When SnSiGe2O8 in C2 is calculated with r2SCAN+D3(BJ) (remark: doubtful: it includes the strain energy of another functional's geometry), the energy of mixing from SnSi3O8 and SnGe3O8 in the C2 structure is 3.366 meV/atom.

When a neutral potassium-on-rubidium antisite in rhombohedral KRbSn2O3 in R-3m, #166 (periodic cell with 28 atoms) is calculated with DFT-LDA, the mean outward shift of the defect site's first shell of neighbours is -0.074 Å and the largest shift of a host atom is 0.083 Å.